First-principles data

Task: estimate the LAK on r2SCAN geometries result for an O atom (bonded to 2 In and 2 Zn; to 3 In and 1 Zn without the defect; 3.44 Å from the defect) at interstitial H (charge +1; as a hydroxyl; nearest metals Zn at 2.6 Å, Zn at 2.6 Å, Zn at 2.7 Å, In at 2.9 Å and Ga at 3.1 Å) in amorphous InGaZnO4 (cooled at 270 K/ps) (remark: such values missed their lab check; a learned potential made the glass).
Answer: ¹⁷O quadrupole coupling constant (C_Q) -1.73 MHz